First-principles data

Compound	Symmetry	Case	Method	Remark	Result
CaIrRh₃Sr	R3m	-	r²SCAN	-	mean density of states in a window of roughly ±0.4 eV centred on E_F 0.986 states/eV per atom; formation energy referenced to the R3̄m phases of Ca₂IrRh₃ and Sr₂IrRh₃ 11.47 meV per atom
IrLa₂Pt₃Sn₄	C222	-	HSE	-	mean density of states in a window of roughly ±0.4 eV centred on E_F 0.464 states/eV per atom
Ru2CoNi2Al5	P4/mmm	-	GGA-PBEsol	-	mean density of states in a window of roughly ±0.4 eV centred on E_F 0.495 states/eV per atom; near-E_F spin polarization 3.46 %; max. atomic spin moment m_s 0.450 Bohr magnetons
IrNb₂Si₂	C2/m	-	SG4	-	mean density of states in a window of roughly ±0.4 eV centred on E_F 0.476 states/eV per atom
CaCu₂O₃	Pmmn	Bi substituting for Cu, 1 in 16	r²SCAN+D3(BJ)-ATM	-	mean density of states in a window of roughly ±0.4 eV centred on E_F 0.293 states/eV per atom
Heusler MnCo2Si	Fm-3m	As substituting for Si, 1 in 8	AM05	-	mean density of states in a window of roughly ±0.4 eV centred on E_F 0.426 states/eV per atom; near-E_F spin polarization 42.35 %; M_tot per cell 40.99 Bohr magnetons; max. atomic spin moment m_s 3.001 Bohr magnetons
GaNb₂Zn₃	R3̄m	Zr substituting for Nb, 1 in 8	HSEsol	-	mean density of states in a window of roughly ±0.4 eV centred on E_F 0.349 states/eV per atom
AuCuSn₂Sr	P1	-	WC	-	mean density of states in a window of roughly ±0.4 eV centred on E_F 0.388 states/eV per atom
Mo₂NbSe₈W	Cm	neutral Se vacancy (site 4 of 8), 24-atom cell	rVV10	-	mean density of states in a window of roughly ±0.4 eV centred on E_F 0.456 states/eV per atom
rock-salt indium monoarsenide	-	W substituting for In, 1 in 16	GGA-PBEsol	-	mean density of states in a window of roughly ±0.4 eV centred on E_F 0.440 states/eV per atom
HfRhNi4	F-43m	Ag substituting for Rh, 1 in 4	GGA-PBEsol	-	mean density of states in a window of roughly ±0.4 eV centred on E_F 1.192 states/eV per atom
ordered BaGa₀.₅Al₀.₅	R3m	Cu substituting for Ga, 1 in 7	rev-vdW-DF2	-	mean density of states in a window of roughly ±0.4 eV centred on E_F 0.904 states/eV per atom
Ag₉Bi₂Y	C2/m	neutral Ag vacancy (site 1 of 3), 36-atom cell	GGA-PBEsol	-	mean density of states in a window of roughly ±0.4 eV centred on E_F 0.448 states/eV per atom
Mn₂SbTi	Fm3̄m	Ge substituting for Sb, 1 in 8	SOGGA	-	mean density of states in a window of roughly ±0.4 eV centred on E_F 0.811 states/eV per atom; near-E_F spin polarization -54.50 %; M_tot per cell 8.549 Bohr magnetons; max. atomic spin moment m_s 0.810 Bohr magnetons
FeMnNi₄Pd₂	Pm	Pt substituting for Pd (site 2 of 4), 12.5% Pt	GGA-PBEsol	-	mean density of states in a window of roughly ±0.4 eV centred on E_F 0.826 states/eV per atom; near-E_F spin polarization -22.28 %; M_tot per cell 38.6 Bohr magnetons; max. atomic spin moment m_s 3.571 Bohr magnetons
Ti2In2P	R-3m	-	GGA-PBEsol	-	mean density of states in a window of roughly ±0.4 eV centred on E_F 0.674 states/eV per atom
CrPdPt₂	P4/mmm	-	HSE	-	mean density of states in a window of roughly ±0.4 eV centred on E_F 0.702 states/eV per atom; near-E_F spin polarization 45.81 %; max. atomic spin moment m_s 3.541 Bohr magnetons
Mg₅PdZn₂	Fmmm	Au substituting for Pd, 1 in 8	HSE	-	mean density of states in a window of roughly ±0.4 eV centred on E_F 0.275 states/eV per atom
Ru3CoNiAl5	P4mm	neutral N interstitial, 40-atom cell	r²SCAN	-	mean density of states in a window of roughly ±0.4 eV centred on E_F 0.426 states/eV per atom
Sr2Mn3As2O2	C2/m	Sb substituting for As, 1 in 8	HSE	-	mean density of states in a window of roughly ±0.4 eV centred on E_F 0.125 states/eV per atom; near-E_F spin polarization -22.58 %; M_tot per cell 58.74 Bohr magnetons; max. atomic spin moment m_s 4.532 Bohr magnetons
Cu₄Nb₄Si₄Ta	I4/m	Ag substituting for Cu, 1 in 8	HSE	-	mean density of states in a window of roughly ±0.4 eV centred on E_F 0.244 states/eV per atom
Ta2Nb2VN5	P-6m2	neutral V-on-Ta antisite, 40-atom cell	SOGGA	-	mean density of states in a window of roughly ±0.4 eV centred on E_F 0.163 states/eV per atom
B2 InRh	-	-	GGA-PBEsol	-	mean density of states in a window of roughly ±0.4 eV centred on E_F 0.508 states/eV per atom
La4Sn3	I-43d	neutral La vacancy, 28-atom cell	HSE	-	mean density of states in a window of roughly ±0.4 eV centred on E_F 0.534 states/eV per atom
AlCNb₂ MAX phase	P6₃/mmc	Li substituting for Al, 1 in 8	r²SCAN+rVV10	-	mean density of states in a window of roughly ±0.4 eV centred on E_F 0.382 states/eV per atom
Ca₂Ir₄NiP₃	P4̄m2	Cu substituting for Ir (site 3 of 3), 1 in 12	GGA-PBEsol	doubtful: it relaxed to a cell whose proportions differ from the given one's by over 8%	mean density of states in a window of roughly ±0.4 eV centred on E_F 0.515 states/eV per atom
LaPt₂Y	Amm2	Ca substituting for La, 1 in 6	GGA-PBEsol	-	mean density of states in a window of roughly ±0.4 eV centred on E_F 0.634 states/eV per atom
HfN₅Ti₃V	R3m	Mn substituting for vanadium, 1 in 4	r²SCAN	doubtful: the cells may be in different spin or electronic states, so their differences needn't come from the stated change	mean density of states in a window of roughly ±0.4 eV centred on E_F 0.423 states/eV per atom; M_tot per cell 9.143 Bohr magnetons
AuCoLa₆Rh₂	R3	-	WC	-	mean density of states in a window of roughly ±0.4 eV centred on E_F 0.846 states/eV per atom
AgSe₃Sn₂Te	R3̄m	neutral antisite Te on the Sn sublattice (next to 6 Se), 28-atom cell	r²SCAN	-	mean density of states in a window of roughly ±0.4 eV centred on E_F 0.388 states/eV per atom
BaGaGe	P6₃/mmc	Ca substituting for Ba (site 2 of 2), 1 in 12	r²SCAN	-	mean density of states in a window of roughly ±0.4 eV centred on E_F 0.405 states/eV per atom
MoRu₅Ta₂W₂	P2/m	Ni substituting for Ru (next to 2 Mo, 5 Ru, 2 Ta and 4 W), 1 in 15	r²SCAN	-	mean density of states in a window of roughly ±0.4 eV centred on E_F 0.607 states/eV per atom